First-principles data

| crystal | symmetry | system | method | remark | ΔE_sub [eV] |
|---|---|---|---|---|---|
| tetragonal Rh2CuO4 | - | Cl on the O site (Cl_{O}), 1 out of 16 | DFT-r2SCAN | - | 1.21 |
| gamma-Ti3O5 | - | Ru on the Ti site (Ru_{Ti}) (site 2 of 2), 1 out of 12 | PET-OMat-S (machine-learned potential) | - | 4.85 |
| cubic MgO2 | Pa-3, #205 | As on the Mg site (As_{Mg}), 1 out of 16 | DFT-r2SCAN | doubtful: the cell's symmetry or starting geometry may have kept it from a lower structure | 7.77 |
| Pt2CuAl | P4/mmm | Rh substituting for Pt, 1 in 16 | SevenNet-0 (machine-learned potential) | - | 0.22 |
| monoclinic Sn3Bi2As6 | Cm, #8 | vanadium on the Sn site (site 3 of 3), 1 out of 9 | PET-OMat-S (machine-learned potential) | - | 0.74 |
| Ti3TaRu2 | P4/mmm | Nb substituting for Ta, 1 in 4 | PET-OMAD-S (machine-learned potential) | - | -0.03 |
| Mo2AlC | R3m | Ta substituting for Mo (site 2 of 2), 1 in 14 | DFT-r2SCAN | - | -0.74 |
| triclinic MoTiZr2C4 | P-1, #2 | Si on the C site (Si_{C}) (next to 2 Mo, 1 Ti and 3 Zr), 1 out of 16 | r²SCAN+SOC | doubtful: it includes the strain energy of another functional's geometry | 2.29 |
| tetragonal W7Ta | P4/mmm, #123 | Pb on the Ta site (Pb_{Ta}), 1 out of 4 | DFT-HSE06 | - | 3.94 |
| clinopyroxene MgGeO3 | - | Zn on the Mg site (Zn_{Mg}) (site 1 of 2), 1 out of 8 | DFT-HSE06 | - | 2.95 |
| trigonal VMo2Se2Te4 | P3m1, #156 | Bi on the Se site (Bi_{Se}) (site 1 of 2), 1 out of 8 | DFT-r2SCAN | doubtful: it includes the strain energy of another functional's geometry | 1.70 |
| monoclinic ordered Sc0.5Al0.5N | C2/m, #12 | P on the N site (P_{N}) (site 1 of 4), 1 out of 16 | PET-OMAD-S (machine-learned potential) | - | 4.20 |
| beta-TaLi3O4 | C2/c, #15 | Co on the Li site (Co_{Li}) (site 3 of 3), 1 out of 12 | r²SCAN+rVV10 | doubtful: it includes the strain energy of another functional's geometry | 3.44 |
| GaTi2C MAX phase | P6_3/mmc, #194 | Ag on the Ti site (Ag_{Ti}), 1 out of 16 | DFT-r2SCAN | - | 4.17 |
| tetragonal VLaO4 | I4_1/amd, #141 | In on the vanadium site (In_{V}), 1 out of 6 | DFT-r2SCAN | - | 9.77 |
| L12 GaFe3 | - | W on the Fe site (W_{Fe}), 1 out of 24 | DFT-PBEsol | - | 0.96 |